DFT results

Task: estimate the DFT-PBEsol result for As1 Nb2 P7 Ta2 [P1, No. 1].
Answer: ΔH_f -0.76 eV/atom

Task: estimate the CHGNet 0.3.0 (machine-learned potential) result for NaP3O8 [C2/m].
Answer: average volume per atom 11.4 Å³/atom

Task: estimate the DFT (r2SCAN) result for Ag1 Cu4 Ni1 Sn2 [Pm, No. 6].
Answer: cell parameter a 5.486 Å, lattice parameter b 4.338 Å, c 5.531 Å, density ρ 9.347 g cm⁻³, mean nearest-neighbour distance 2.602 Å and interaxial angle β in the conventional cell 117.3 degrees

Task: estimate the PBEsol+DMFT result for Ni1 Ru5 Si6 [C2/m, No. 12] (uniaxial strain ∥ [010]: +2%).
Answer: theoretical E_g 0.00 eV

Q: What does hybrid DFT (HSE06) give for Al4 Cd1 S1 Sb4 [R3m, No. 160]?
A: The theoretical minimum vertical band gap is 1.344 eV and the direction-averaged hole mass m_h (harmonic mean) is 0.234 m_0.

Task: estimate the DFT-PBEsol result for Mo1 S6 Sr1 W1 [C2/m, No. 12].
Answer: electron effective mass 0.43 m_0

Q: What does SevenNet-0 (machine-learned potential) give for MgHfF6 [P-31c] (remark: without LO-TO splitting)?
A: The maximum zone-center phonon frequency (no LO-TO splitting) is 624 cm-1.

Q: What does DFT (LDA) give for Ge4 Ir1 Rh1 [P4/mmm, No. 123] (at the lattice parameters of IrRhSn4)?
A: The theoretical E_g is 0.00 eV.

Task: estimate the HSE06+BSE result for As1 Cs1 O4 Rb2 [I-42m, No. 121] (at the lattice parameters of CsK2AsO4).
Answer: binding energy E_bind of the lowest momentum-direct exciton 0.986 eV and BSE refractive index at 589 nm 1.754

Task: estimate the PBEsol+D3 result for trifluoroiodomethane [Cmc2_1, No. 36] (ε_biax = +0.75% in the (010) plane).
Answer: ΔE vs. the undeformed cell 0.137 meV atom⁻¹ and half-trace of the in-plane stress tensor (compression negative) 0.149 GPa

Q: What does DFT (r2SCAN) give for Ca1 Nb1 O6 Sr2 [C2/m, No. 12]?
A: The cell parameter a is 10.12 Å, the lattice parameter b is 5.868 Å, the c is 5.918 Å, the density ρ is 4.645 g cm⁻³, the mean nearest-neighbour distance is 2.117 Å and the interaxial angle β in the conventional cell is 124.7 degrees.

Task: estimate the DFT (r2SCAN) result for Fe1 Mo4 Ti5 [P4/mmm, No. 123].
Answer: ΔH_f -0.03 eV/atom

Task: estimate the r2SCAN-L result for Cd2 Fe3 Ti1 [P4/mmm, No. 123] (remark: doubtful).
Answer: total magnetic moment per atom 0.91 μB per atom

Task: estimate the DFT (LDA) result for C19H14F6N2 [P-1, No. 2] (remark: doubtful: the cell isn't fully relaxed).
Answer: electron effective mass 9.14 m_0

Q: What does PET-OMAD-S (machine-learned potential) give for La3 Mg1 O1 [Pm-3m, No. 221] (at p = 0.5 GPa)?
A: The average volume per atom is 26.2 Å³/atom.

Q: What does DFT (r2SCAN) give for Ti2TaSn [P42/mmc]?
A: The average volume per atom is 18.1 Å³/atom.

Task: estimate the SCAN result for MnGaO3 [P63/mmc].
Answer: electronic DOS in a window of about ±0.2 eV centered on the Fermi energy 0.235 states/eV per atom, near-E_F spin polarization 100 % and largest single-site spin moment (m_max) 3.903 μB

Q: What does DFT-PBEsol give for Au2 In1 Sn2 [P6_3/mmc, No. 194] (remark: doubtful)?
A: The electronic DOS in a window of about ±0.2 eV centered on the Fermi energy is 0.360 states/eV per atom.

Q: What does DFT-PBEsol give for Cu1 Ga1 Mg6 [Amm2, No. 38] ([100], [010] shear strain component = +1.5%)?
A: The ΔE vs. the undeformed cell is 0.212 meV atom⁻¹ and the τ_shear is 0.325 GPa.

Q: What does r2SCAN+SOC give for TiSb3P [Pm] (+1% uniaxial strain along [010])?
A: The electronic DOS in a window of about ±0.2 eV centered on the Fermi energy is 0.596 states/eV per atom.

Task: estimate the hybrid DFT (HSE06) result for As3 B7 Sb4 [R3, No. 146].
Answer: direction-averaged hole mass m_h (harmonic mean) 0.226 m_0

Q: What does DFT-PBEsol give for Cd2Pb4Se3S3 [P1] (on the lattice of Cd2Hg4Se3S3) (remark: doubtful)?
A: The direction-averaged hole mass m_h (harmonic mean) is 0.594 m_0.

Task: estimate the hybrid DFT (HSE06) result for Al2Ge2O7 [C2/c].
Answer: theoretical E_g 5.62 eV

Q: What does hybrid DFT (HSE06) give for chalcopyrite silver indium sulfide ((001) in-plane biaxial strain of +2.25%, no out-of-plane cell relaxation)?
A: The theoretical E_g is 1.51 eV.
Measurements on unstrained AgInS2 (chalcopyrite, I-42d) find a band gap of 1.87 eV (direct).